We ran DFT-PBEsol on Pd2AsTe [P21/c] and found that its V/N is 19.0 Å3/atom.

We ran BEEF-vdW on Sb substituting for Sn in SrCaNi4Sn2 [P-6m2] (1 in 8) (remark: doubtful: it includes the strain energy of another functional's geometry) and found that its energy of substitution is -0.40 eV.

When a neutral Al vacancy in Zr2V3Al [R-3m] (24-atom cell) is calculated with mBEEF, the mean density of states in a window of roughly ±0.4 eV centred on EF is 1.591 states/eV per atom.

We ran SevenNet-0 (machine-learned potential) on Hf6C5O [C2/m] (remark: without LO-TO splitting) and found that its ω_max(Γ) is 628 cm-1.

We ran DFT-r2SCAN on the (100) surface plane of CsPb₂Cl₅ [Immm, #71] (t_film = 6.5 Å) and found that its electron affinity (EA) is 2.89 eV.

When a neutral Mo vacancy (next to 5 S and 1 Se) in Mo2Re2S7Se [Pm] (24-atom cell, from the pure elements) is calculated with rVV10, the ΔEf is 3.66 eV.

When a neutral Pd vacancy (11-fold site) in MgPd₅Ga [P4/mmm, #123] (28-atom supercell, elemental reference states) is calculated with DFT-HSE06 (remark: doubtful: it includes the strain energy of another functional's geometry), the ΔEf is 1.33 eV.

When GeBi₄Te₇ [P3̄m1, #164] is calculated with HISS, the calculated max. energy gap near EF is 0.900 eV and the calculated electronic gap between occupied and empty levels is 0.900 eV. Measurements on it find a band gap of 0.22 eV (0 K).

When the (101) surface plane of Ta₅Fe [P4/mmm, #123] (t_film = 12.1 Å) is calculated with MS-B86bl, the vacuum work function is 3.55 eV.

When a H-for-O substitution in karelianite (V₂O₃) (1 of 24 replaced) is calculated with r2SCAN+D3(BJ), the mean density of states in a window of roughly ±0.4 eV centred on EF is 0.443 states/eV per atom, the degree of spin polarisation around EF is 99.11 %, the total spin moment per cell is 33 μB and the maximum local spin moment is 1.766 μB.

We ran DFT (LDA) on an Y-for-Cd substitution in chalcopyrite CdSiAs₂ (1 of 8 replaced) (remark: doubtful) and found that its total spin moment per cell is 0.009 μB and its maximum local spin moment is 0.001 μB.

We ran DFT-r2SCAN on NaCoNi₂O₆ [C2/m, #12] and found that its unit-cell edge length a is 4.813 Å, its b is 8.337 Å, its c lattice constant is 5.820 Å, its density ρ is 4.373 g cm⁻³, its mean nearest-neighbour distance is 1.921 Å and its cell angle beta (conventional cell) is 106.2 deg.

When a Sr-for-Ba substitution in BaMg₅Al₂ [Immm, #71] (x_Sr = 12.5%) is calculated with DFT-HSE06, the mean density of states in a window of roughly ±0.4 eV centred on EF is 0.353 states/eV per atom.

We ran DFT-r2SCAN on a neutral O vacancy (site 2 of 3) in Sr₂CaNbO₆ [P2₁/c, #14] (40-atom supercell, elemental reference states) and found that its ΔEf is -0.87 eV.

We ran DFT-r2SCAN on Ba3Fe2InO9 [P-3m1] and found that its mean density of states in a window of roughly ±0.4 eV centred on EF is 0.153 states/eV per atom and its maximum local spin moment is 3.027 μB.

When a two-dimensional structure of ScBi₂SbSe₆ [Cm, #8] (layer count 2) is calculated with HISS, the calculated minimum direct band gap is 1.566 eV.

When a neutral H interstitial in BaTi2AlO6 [Cm] (30-atom cell) is calculated with DFT-r2SCAN, the total spin moment per cell is 2 μB and the maximum local spin moment is 0.503 μB.

When a Cd-for-vanadium substitution in TiVCl₆ [C2/m, #12] (1 of 4 replaced) is calculated with vdW-DF-cx, the total spin moment per cell is 3 μB and the maximum local spin moment is 2.308 μB.

We ran WC on LaZrNbN3 [P21/m] and found that its calculated Eg is 0.00 eV.

When the (100) surface of MgGa2Al2 [I4/mmm] (10.3 Å film) is calculated with r2SCAN+SOC, the surface energy γ is 0.83 J m-2.

When a neutral Nb antisite on the Zr site (site 1 of 2) in Zr₃Nb₂N₅ [C2/m, #12] (30-atom supercell, elemental reference states) is calculated with PET-MAD-S 1.6 (machine-learned potential), the ΔEf is 1.65 eV.

We ran HISS on the (100) surface of Cd3Zn2S3Se2 [Imm2] (8.1 Å film) (remark: doubtful: it includes the strain energy of another functional's geometry) and found that its surface energy γ is 0.40 J m-2.

We ran DFT (LDA) on the (10-10) surface of SiSn [P-3m1] (14.7 Å film, hydrogen-capped) and found that its electron affinity (EA) is 3.88 eV.

When the (110) surface plane of VMnFeAl [F4̄3m, #216] (t_film = 4.0 Å) is calculated with vdW-DF2 (remark: doubtful), the vacuum work function is 4.30 eV.

When Mg substituting for Ag in Ag2GeS3 [Cm] (1 in 12) is calculated with r2SCAN+rVV10+SOC (remark: doubtful: it includes the strain energy of another functional's geometry), the energy of substitution is -1.91 eV.

We ran DFT-PBEsol on the (001) surface plane of V₂Pd₅ [C2/c, #15] (t_film = 10.5 Å) and found that its mean density of states in a window of roughly ±0.2 eV centred on EF is 1.046 states/eV per atom, its degree of spin polarisation around EF is 13.88 % and its maximum local spin moment is 1.253 μB.

When Cs₃RbSc₄S₈ [R3m, #160] is calculated with DFT-PBEsol, the mean high-frequency relative permittivity is 6.051 and the polarization-averaged long-wavelength refractive index is 2.460.

We ran DFT-r2SCAN on the (112̄0) surface plane of Zr₂GaC [R3m, #160] (t_film = 8.2 Å) and found that its vacuum work function is 2.75 eV.

We ran DFT-r2SCAN on Nb2Pd2Pt [Cmcm] and found that its V/N is 16.0 Å3/atom.

When LiZrCu₃Au [R3m, #160] is calculated with DFT (LDA), the mean density of states in a window of roughly ±0.4 eV centred on EF is 0.556 states/eV per atom.

When the (110) surface plane of Sc₃CoZn₂ [P4/mmm, #123] (t_film = 6.8 Å) is calculated with DFT-HSE06, the mean density of states in a window of roughly ±0.2 eV centred on EF is 0.525 states/eV per atom, the degree of spin polarisation around EF is 7.28 % and the maximum local spin moment is 1.657 μB.

We ran r2SCAN+D3(BJ) on Te₂AsPS [C2/m, #12] and found that its calculated Eg is 0.68 eV.